Calculated properties

Formula, Space group, System, Method, Remark, Result
GaN, P63mc, "wurtzite structure, in uniaxial strain normal to (0001), lateral lattice held", r2SCAN, -, "lowest phonon frequency (over a small supercell's wavevectors without the translations, negative if imaginary, at 12% tensile strain) 3.00 THz"
WSi2, "I4/mmm, no. 139", "C11b structure, in tension along [100], other stresses relaxed", r2SCAN, -, "lowest phonon frequency (over a small supercell's wavevectors without the translations, negative if imaginary, at 10% tensile strain) 2.60 THz; lowest phonon frequency (over a small supercell's wavevectors without the translations, negative if imaginary, at 12.5% tensile strain) 1.44 THz"
Ta, "Im-3m, no. 229", "under a constant hydrostatic tension of 2 GPa, in shear on (112) along [-1-11], other stresses relaxed, stress and strain counted from the hydrostatic state", r2SCAN, past the first instability in r2SCAN, "lowest phonon frequency (over a small supercell's wavevectors without the translations, negative if imaginary, at 17.5% shear strain) -0.74 THz"
TiSi2, "Fddd, no. 70", "C54 structure, axes b < a < c, in compression along [010], other stresses relaxed", r2SCAN, -, "lowest phonon frequency (over a small supercell's wavevectors without the translations, negative if imaginary, at 8% compressive strain) 4.22 THz; lowest phonon frequency (over a small supercell's wavevectors without the translations, negative if imaginary, at 12% compressive strain) 3.18 THz"
NiAl, "Pm-3m, no. 221", "in compression along [100], other stresses relaxed", r2SCAN, -, "lowest phonon frequency (over a small supercell's wavevectors without the translations, negative if imaginary, at 8% compressive strain) 1.75 THz; lowest phonon frequency (over a small supercell's wavevectors without the translations, negative if imaginary, at 10% compressive strain) -0.74 THz"
Ir, Fm-3m, "under a constant hydrostatic tension of 2 GPa, in tension along [100], other stresses relaxed, stress and strain counted from the hydrostatic state", r2SCAN, past the first instability in r2SCAN, "lowest phonon frequency (over a small supercell's wavevectors without the translations, negative if imaginary, at 12.5% tensile strain) -1.92 THz; lowest phonon frequency (over a small supercell's wavevectors without the translations, negative if imaginary, at 15% tensile strain) -2.82 THz; lowest phonon frequency (over a small supercell's wavevectors without the translations, negative if imaginary, at 17.5% tensile strain) -3.35 THz"
Rh, "Fm-3m, no. 225", "in shear on (111) along [1-10], other stresses relaxed", r2SCAN, -, "lowest phonon frequency (over a small supercell's wavevectors without the translations, negative if imaginary, at 12.2% shear strain) 1.28 THz"
RuAl, "Pm-3m, no. 221", "under a constant hydrostatic tension of 2 GPa, in tension along [111], other stresses relaxed, stress and strain counted from the hydrostatic state", r2SCAN, "run without spin, though a magnetic state lies lower at the highest stress; past the first instability in r2SCAN", "lowest phonon frequency (over a small supercell's wavevectors without the translations, negative if imaginary, at 15% tensile strain) -1.51 THz"
CoSi2, "Fm-3m, no. 225", "fluorite-type structure, in shear on (001) along [100], other stresses relaxed", r2SCAN, -, "lowest phonon frequency (over a small supercell's wavevectors without the translations, negative if imaginary, at 7% shear strain) 2.02 THz"
Ru, "P63/mmc, no. 194", "in shear on (10-10) along [-12-10], other stresses relaxed", r2SCAN, past the first instability in r2SCAN, "lowest phonon frequency (over a small supercell's wavevectors without the translations, negative if imaginary, at 14% shear strain) -2.52 THz; lowest phonon frequency (over a small supercell's wavevectors without the translations, negative if imaginary, at 17.5% shear strain) -3.93 THz"
ZrO2, "P42/nmc, no. 137", "tetragonal structure, in shear on (011) along [100], other stresses relaxed", r2SCAN, -, "lowest phonon frequency (over a small supercell's wavevectors without the translations, negative if imaginary, at 3.5% shear strain) 2.61 THz"
GaAs, "F-43m, no. 216", "in shear on (111) along [11-2], other stresses relaxed", r2SCAN, -, "lowest phonon frequency (over a small supercell's wavevectors without the translations, negative if imaginary, at 28% shear strain) 1.86 THz"
PtAl2, Fm-3m, "fluorite-type structure, in shear on (001) along [100], other stresses relaxed", r2SCAN, -, "lowest phonon frequency (over a small supercell's wavevectors without the translations, negative if imaginary, at 7% shear strain) 1.23 THz; lowest phonon frequency (over a small supercell's wavevectors without the translations, negative if imaginary, at 8.8% shear strain) -0.53 THz"
TaAl3, "I4/mmm, no. 139", "D022 structure, in shear on (010) along [100], other stresses relaxed", r2SCAN, -, "lowest phonon frequency (over a small supercell's wavevectors without the translations, negative if imaginary, at 21% shear strain) 2.40 THz"
Si, "Fd-3m, no. 227", "in biaxial tension in (111), equal strains in the plane, free along its normal", r2SCAN, -, "lowest phonon frequency (over a small supercell's wavevectors without the translations, negative if imaginary, at 16% biaxial strain) 4.07 THz"
Cu, Fm-3m, "in uniaxial strain normal to (100), lateral lattice held", r2SCAN, past the first instability in r2SCAN, "lowest phonon frequency (over a small supercell's wavevectors without the translations, negative if imaginary, at 18% tensile strain) 1.30 THz; lowest phonon frequency (over a small supercell's wavevectors without the translations, negative if imaginary, at 21% tensile strain) 0.81 THz; lowest phonon frequency (over a small supercell's wavevectors without the translations, negative if imaginary, at 27% tensile strain) -1.21 THz"
Ga2O3, "C2/m, no. 12", "β-gallia-type structure, axes b < c < a, β = 104°, in biaxial tension in (100), equal strains in the plane, free along its normal", r2SCAN, -, "lowest phonon frequency (over a small supercell's wavevectors without the translations, negative if imaginary, at 4% biaxial strain) 3.04 THz; lowest phonon frequency (over a small supercell's wavevectors without the translations, negative if imaginary, at 6% biaxial strain) 2.39 THz"
TiN, "Fm-3m, no. 225", "under a constant hydrostatic pressure of 4 GPa, in tension along [100], other stresses relaxed, stress and strain counted from the hydrostatic state", r2SCAN, -, "lowest phonon frequency (over a small supercell's wavevectors without the translations, negative if imaginary, at 7.5% tensile strain) 1.28 THz"
LiTaO3, "R3c, no. 161", "LiNbO3-type structure, in tension along [10-11], other stresses relaxed", r2SCAN, -, "lowest phonon frequency (over a small supercell's wavevectors without the translations, negative if imaginary, at 10% tensile strain) 2.11 THz; lowest phonon frequency (over a small supercell's wavevectors without the translations, negative if imaginary, at 12.5% tensile strain) 2.32 THz"
Al, "Fm-3m, no. 225", "under a constant hydrostatic tension of 2 GPa, in tension along [111], other stresses relaxed, stress and strain counted from the hydrostatic state", r2SCAN, -, "lowest phonon frequency (over a small supercell's wavevectors without the translations, negative if imaginary, at 10% tensile strain) 2.71 THz; lowest phonon frequency (over a small supercell's wavevectors without the translations, negative if imaginary, at 15% tensile strain) 1.17 THz"
SiC, F-43m, "in shear on (111) along [11-2], other stresses relaxed", r2SCAN, -, "lowest phonon frequency (over a small supercell's wavevectors without the translations, negative if imaginary, at 38.5% shear strain) 7.37 THz"
Al3Sc, "Pm-3m, no. 221", "L12 structure, in shear on (111) along [11-2], other stresses relaxed", r2SCAN, -, "lowest phonon frequency (over a small supercell's wavevectors without the translations, negative if imaginary, at 17.5% shear strain) 1.41 THz"
MgO, "Fm-3m, no. 225", "in shear on (111) along [11-2], other stresses relaxed", r2SCAN, past the first instability in r2SCAN, "lowest phonon frequency (over a small supercell's wavevectors without the translations, negative if imaginary, at 21% shear strain) -1.91 THz; lowest phonon frequency (over a small supercell's wavevectors without the translations, negative if imaginary, at 35% shear strain) -9.10 THz"
AlN, "P63mc, no. 186", "wurtzite structure, in tension along [10-10], other stresses relaxed", r2SCAN, -, "lowest phonon frequency (over a small supercell's wavevectors without the translations, negative if imaginary, at 15% tensile strain) 5.64 THz"